DFT results

formula	symmetry	case	method	remark	conduction-band effective mass [m_e]	experiment
SiH$_{3}$F$_{2}$NOS	P$\bar{1}$	at 0.5 GPa	r²SCAN+D3(BJ)	-	0.83	-
CsPdO$_{6}$I	P312	-	PBEsol	-	1.75	-
C$_{10}$H$_{10}$FeN$_{4}$O$_{10}$	P$\bar{1}$	at 1.5 GPa	HSE06	-	2.88	-
ZrSiC$_{2}$	R3m	-	r2SCAN	doubtful	0.90	-
Ir$_{2}$Sn$_{2}$SeS	Pc	-1.2% isotropic strain within the (010) plane	r²SCAN+rVV10+SOC	-	1.77	-
UCdO4	R-3m	+4.5% biaxial strain in the (0001) plane	mBEEF	doubtful	4.11	-
Sr6TeS4Se	C2/m	at 1 GPa	SCAN	doubtful	0.40	-
BaScAuTe$_{3}$	Cmcm	-	AK13	doubtful	1.18	-
CSe$_{2}$ (carbon diselenide)	P4$_{2}$/mnm	at 3 GPa	HLE17	-	0.96	-
KRb5Cu2Br4	C2/m	-	HSE06	-	0.67	-
In$_{5}$SbS$_{9}$	P31m	-	r²SCAN+D3(BJ)	-	0.62	-
Kr (krypton)	Fm$\bar{3}$m	-	HSE06+D3	-	0.53	Kr (solid, Fm-3m): electron mass 0.5 m_e (from Wannier series of methyl iodide impurity, impurity absorption spectra)